Calculated properties

1. MgH4C4O6 (I222): r2SCAN energy above hull 146 meV/atom, cohesive energy 5.05 eV/atom, density 2.16 g/cm³
2. rhodonite (MnSiO3) (P-1): r2SCAN+U mean Bader basin volume (Mn) 10.6 Å³, mean Bader basin volume (Si) 2.8 Å³, mean Bader basin volume (O) 14.9 Å³
3. MgP2 (Pna21): HSE06 calculated band gap 2.0 eV
4. ScRhPd2 (P4/mmm): r2SCAN electrons per atom (filled shells, Sc 3d) 1.7, band centre from the Fermi level (filled shells, Sc 3d) -2.53 eV, electrons per atom (filled shells, Rh 4d) 8.4, band centre from the Fermi level (filled shells, Rh 4d) -2.05 eV, electrons per atom (filled shells, Pd 4d) 9.3, band centre from the Fermi level (filled shells, Pd 4d) -3.06 eV
5. InHf4Te8 (R-3m): r2SCAN+rVV10 mean Bader basin volume (In) 26.0 Å³, mean Bader basin volume (Hf) 15.1 Å³, mean Bader basin volume (Te) 42.1 Å³
6. SrNi4C2 (Cmmm): r2SCAN mean Bader charge (Sr) 1.39 e, mean Bader charge (Ni) 0.21 e, mean Bader charge (C) -1.11 e
7. Ca3Ir2Sn4 (C2/m): r2SCAN states at Fermi level with spin-orbit coupling 0.42 per eV per atom
8. KCoHfSe3 (P21/m): r2SCAN energy above hull 0.0 meV/atom, cohesive energy 4.50 eV/atom, density 5.73 g/cm³, formation energy with spin-orbit coupling -1.243 eV/atom